First-principles data

orthorhombic Pd₄Si [Fdd2] / DFT (r2SCAN) / Pd 4d orbital occupancy per atom: 9.3 / centre of gravity of the occupied Pd 4d states with respect to the Fermi energy: -2.90 eV / Si 3p orbital occupancy per atom: 2.5 / centre of gravity of the occupied Si 3p states with respect to the Fermi energy: -4.76 eV
trigonal AuTeSe [P3m1] / r2SCAN+rVV10 / Au 5d orbital occupancy per atom: 9.5 / centre of gravity of the occupied Au 5d states with respect to the Fermi energy: -5.00 eV / Te 5s orbital occupancy per atom: 1.9 / centre of gravity of the occupied Te 5s states with respect to the Fermi energy: -11.63 eV / Te 5p orbital occupancy per atom: 4.0 / centre of gravity of the occupied Te 5p states with respect to the Fermi energy: -3.65 eV
Bi2ThO4Se [P4/mmm] / DFT (r2SCAN) / Bi 6s orbital occupancy per atom: 1.8 / Bi 6s-band center vs. VBM (occupied states): -9.52 eV / Bi 6p orbital occupancy per atom: 1.5 / Bi 6p-band center vs. VBM (occupied states): -4.28 eV / Th 6d orbital occupancy per atom: 1.3 / Th 6d-band center vs. VBM (occupied states): -4.41 eV
triclinic Tl₄TeO₅ [P1̄] / DFT (r2SCAN) / Te 5p orbital occupancy per atom: 1.3 / Te 5p-band center vs. VBM (occupied states): -5.45 eV / O 2p orbital occupancy per atom: 4.9 / O 2p-band center vs. VBM (occupied states): -2.65 eV